First-principles data

[DFT (r2SCAN)] ordered AgTe₀.₅S₀.₅ (space group P1): volume = 23 Å³ per atom
[DFT (r2SCAN)] Pd₈PtSb₂ (space group Immm): real part ε1 of the complex permittivity for 633 nm light = -7.3, ε″(633 nm) = 20
[r2SCAN+rVV10] Ta₃TeI₄Br₃ (space group P3m1): Ta 5d orbital occupancy per atom = 4.0, Ta 5d-band center vs. VBM (occupied states) = -2.37 eV, Te 5s orbital occupancy per atom = 1.8, Te 5s-band center vs. VBM (occupied states) = -10.91 eV, Te 5p orbital occupancy per atom = 4.1, Te 5p-band center vs. VBM (occupied states) = -2.56 eV
[DFT (r2SCAN)] iron digermanide (space group C2/m): volume = 15 Å³ per atom
[DFT (r2SCAN)] 4H-barium rhodate (space group P6₃/mmc): shear modulus = 53.3 GPa, E = 140 GPa, Poisson ratio = 0.31, density ρ = 6.95 g/cm3, hydrostatic bulk modulus = 122 GPa, universal elastic anisotropy (AU) = 0.22
[DFT (r2SCAN)] Sr2ScPt4Si3 (space group P-4m2): product of resistivity and electron mean free path along the least favourable axis = 43.1 ×10⁻¹⁶ Ω m²
[DFT (r2SCAN)] NbFeB2 (space group Pnma): shear modulus = 187 GPa, E = 451 GPa, Poisson ratio = 0.21, density ρ = 7.22 g/cm3, hydrostatic bulk modulus = 255 GPa, universal elastic anisotropy (AU) = 0.10
[DFT (r2SCAN)] BaNd2ZnO5 (space group I4/mcm): K/G = 1.87, longitudinal wave velocity = 5.55 km s⁻¹, transverse elastic wave velocity vt = 3.10 km s⁻¹, vm = 3.45 km s⁻¹, Debye temperature TD = 419 K, amorphous limit of the lattice thermal conductivity = 1.1 W m⁻¹ K⁻¹
[DFT (r2SCAN)] Ba₄Sr₂Ca₃ (space group C2/m): product of resistivity and electron mean free path along the least favourable axis = 120 ×10⁻¹⁶ Ω m², spin polarization of the current = -16 %
[DFT (r2SCAN)] Rb₃NpF₆ (space group P2₁/c): μ0M = 0.21 T
[DFT (r2SCAN)] BaInAl (space group C2/m): average Bader charge of Ba = 1.13 e, average Bader charge of In = -0.85 e, average Bader charge of Al = -0.28 e
[DFT (r2SCAN)] CeCm₄N₅ (space group R-3m): Ce 5d orbital occupancy per atom = 1.6, centre of gravity of the occupied Ce 5d states with respect to the Fermi energy = -2.93 eV, Ce 4f orbital occupancy per atom = 1.0, centre of gravity of the occupied Ce 4f states with respect to the Fermi energy = -1.10 eV, Cm 6d PDOS per atom integrated over occupied states = 1.5, centroid of the occupied Cm 6d PDOS (EF = 0) = -2.95 eV